Computed values

Formula	Space group	Case	Functional	Remark	Phonon thermal conductivity κph in the direction where it is highest, from the Boltzmann equation with r2SCAN+U at 300 K [W/m-K]	Average lattice thermal conductivity of the isotopically pure crystal at 300 K (BTE, r2SCAN+U) [W/m-K]	Lattice thermal conductivity along the a axis at 300 K from the Boltzmann transport equation with r2SCAN+U [W/m-K]	Lattice thermal conductivity along the b axis at 300 K (BTE, r2SCAN+U) [W/m-K]	Lattice thermal conductivity along the c axis at 300 K (BTE, r2SCAN+U) [W/m-K]
Dy2NiPtO6	P21/c	temperature: 300	r2SCAN+U	without scattering by spins	5.46	4.52	4.08	5.46	3.69